Compound  Space group  Case  Theory  Remark  Result
α-Si3N4  P31c  substitutional Sr on the Si site, on the 6c site with 4 N neighbours at a mean 1.74 Å  DD-RSH-CAM  a charge may not be stable  transition level above valence band (0/-1) 3.37 eV; transition level below conduction band (0/-1) 3.88 eV; transition level above valence band (-1/-2) 3.58 eV; transition level below conduction band (-1/-2) 3.67 eV
bare W(110)  -  surface W atom (bonded to 10 W, and to 3 C of the adsorbate; 0.1 Å above the adsorbate-free surface's top heavy atom) beside intact adsorbed pyridine, coverage 0.88 per nm²  r2SCAN+rVV10  -  shortest bond length W-W 2.74 Å; longest bond length W-W 3.20 Å; shortest bond length W-C (to the adsorbate) 2.19 Å; longest bond length W-C (to the adsorbate) 2.55 Å
polar dissociation of an isolated LaCl3(C2H4) molecule to LaCl3⁻ and C2H4⁺ by electron impact  -  -  r2SCAN-D4//ωB97X-D3(BJ)  not checked against measurements  thermochemical threshold energy at 0 K 9.33 eV
SiO2 on unstrained Si0.5Ge0.5(001)  -  mean line of the regular Si atoms inside the amorphous SiO2 in a stack  PBEsol ΔSCF on HSE06 geometries  one small model of the interface; the alloy is an ordered stand-in; the frozen core made Si's shifts 12% too large in test molecules; includes this model's interface dipole  core-level Si 2p binding-energy shift (relative to the mean line inside the Si0.5Ge0.5) 3.87 eV
amorphous Ta2O5 at 4.7 OH per nm² with surface O-MoO2Cl* formed via O-H* + MoO2Cl2 → O-MoO2Cl* + HCl  -  reaction MoO2Cl* + H2 → MoHO2* + HCl, 1.27 nm² cell  r2SCAN+rVV10  one patch of a glass that a learned potential made; the precursor's own reaction is doubtful; the reference surface relaxed to a lower form; the slab has a lower form  H-Cl distance at the transition state (a bond that the reaction forms) 1.56 Å; Mo-H distance at the transition state (a bond that the reaction forms) 1.85 Å; H-H distance at the transition state (a bond that the reaction breaks) 1.00 Å; Mo-Cl distance at the transition state (a bond that the reaction breaks) 3.05 Å; lower bound on the transition state's imaginary frequency 240 cm-1; zero-point correction to the transition-state energy (relative to the separated reactants) 0.10 eV
gaseous TaCl4(NHtBu)  -  name: (tert-butylamido)tetrachlorotantalum  ωB97M-V without VV10//ωB97X-D3(BJ)  -  dipole moment 4.45 D
clean monoclinic ZrO2(-111) surface  -  surface O atom (bonded to 2 Zr, and to Hf of the adsorbate; level with the adsorbate-free surface's top heavy atom) beside the adsorbed product of the step Hf(NMe2)4 → Hf(NMe2)3* + NMe2*, coverage 0.75 per nm²  r2SCAN on r2SCAN+rVV10 geometries  the product may have lower forms  Bader charge of O (ground state) -1.27 e; Bader charge of O (with the core hole, counting its charge) -0.78 e
a 4-atom Ti cluster on monolayer WS2  -  lowest form found, unreacted with the surface  r2SCAN+rVV10  this method missed its lab check  binding energy per atom against isolated adatoms (positive if bound) 1.24 eV; energy per atom relative to the bulk metal 1.78 eV; binding energy per atom against free atoms (positive if bound) 3.10 eV
a-In–Ga–Zn–O with cation ratio In:Ga:Zn = 3:1:2  -  O atom (neighbours In at 2.12 Å (which has 4 O), In at 2.17 Å (5 O), Zn at 2.18 Å (4 O), In at 2.22 Å (5 O); 2.54 Å from the defect) at interstitial H (charge -1; as H on metal; nearest metals Zn at 1.8 Å, In at 1.8 Å, Ga at 2.3 Å, Zn at 2.6 Å and In at 3.5 Å)  r²SCAN  not checked against measurements; a learned potential made the glass; usually not the lowest form at this charge; without the cell's charged background, about 0.2 eV higher per unit of positive charge; with the core hole its sign may differ  initial-state O 1s binding-energy shift (relative to its element's mean in the defect-free film) -0.08 eV; initial-state O 1s binding-energy shift (relative to the same atom without the defect) -0.69 eV
amorphous Al2O3 bearing 7.2 fluorine atoms per square nanometer  -  F atom (bonded to Al of the surface) of reacted SiF4 (split into F3Si (on Al, F and O) and F (on Al)), coverage 0.90 per nm²  PBEsol ΔSCF on r2SCAN+rVV10 geometries  not checked against measurements; one small patch, and a learned potential made the glass; the surface is metastable, as it has a lower form; other products may be lower  core-level F 1s binding-energy shift (relative to F bonded to Si in gaseous SiF4) -3.43 eV
Ti-doped Σ3 (111)[1-10] coherent twin grain boundary of fcc Cu  -  substituting for Cu, 1.51 solute atoms per nm²  r2SCAN + Landauer transport  this method missed its lab check on pure metals' clean boundaries; the solute hardly binds there; the solute's site lies off the boundary plane; may not be converged  specific resistance added to the clean boundary's 0.251 fΩ m²; specific resistance 0.276 fΩ m²; mean electron reflection probability 23.6 %; Landauer conductance per area 0.8532 ×10¹⁵ S/m²
clean (0001) facet of Ru  -  reaction [C5H14NSi]* + Hf(NMe2)4 → NMe2* + [C5H14NSi]Hf(NMe2)3* (Hf(NMe2)4 = tetrakis(dimethylamido)hafnium) at a full inhibitor layer of (dimethylamino)trimethylsilane (bound by SiMe3(NMe2) → SiC5H14N* + ½ H2; 1.9 per nm²), 1.57 nm² cell  optB88-vdW//r2SCAN+rVV10  not checked against measurements; from a constrained structure, not a true saddle  transition-state energy (relative to the separated reactants) 1.25 eV; activation barrier (from the adsorbed state) 2.11 eV